DFT results

Crystal, Case, Functional, Remark, Result
isolated Ag adatom on F-passivated Si(111) with one F per top-layer Si atom, -, transition-state theory on r2SCAN+rVV10, this method missed its lab check on barriers; may depend on the cell and k-mesh; an idealized termination, rate per path of hopping in the easiest direction (25 °C) 3.1e+09 s⁻¹; rate per path of hopping in the easiest direction (100 °C) 1.1e+10 s⁻¹; rate per path of hopping in the easiest direction (250 °C) 4.4e+10 s⁻¹
zircon-type ZrSiO4, "vacancy–Al defect pair (V(O)–Al(Si)), charge 0, spin 1/2, about Cs symmetry, nucleus: Zr with 7 O at 2.07 to 2.25 Å, 3.69 Å from the atom with the most spin", r2SCAN on HSE06 geometries, -, quadrupole coupling eQVzz/h of ⁹¹Zr -45.6 MHz; net spin on the atom (in its Voronoi cell) 0.173 electrons
Sn on Si's site near the interface of SiO2 on the polar faces of 4H-SiC, "1.2 Å into the amorphous SiO2 from interface 2, the C face, (000-1), of 4H-SiC against SiO2, at a site bonded to 1 C + 3 O", HSE06, one site in one model; shallow levels aren't counted; includes a wider rearrangement of the stack; its depth differs with its charge, stable charge with the Fermi level at the VBM of 4H-SiC 0.00 e; stable charge with the Fermi level at the CBM of 4H-SiC -2 e
diffusion of the pair of substitutional Cl and a vacancy on N sites along the (11-21) twin boundary in WC-type TaN, -, RPBE, not checked against measurements, migration barrier (along [1-100]) 3.60 eV; migration barrier (along [11-2-6]) 5.00 eV